{"compound": "β-Ga2O3", "space_group": "C2/m", "system": "Fe on Ga's site next to Li on Ga's site, charge -2, spin 5/2, on the Ga site with 6 O at a mean 2.00 Å and the Ga site with 6 O at a mean 2.00 Å, about C1 symmetry", "method": "DD-PBE0 on HSE06 geometries", "net spin on all the Fe atoms [electrons]": 4.29, "net spin on all the Ga atoms [electrons]": 0.04, "net spin on all the Li atoms [electrons]": 0.00, "net spin on all the O atoms [electrons]": 0.67}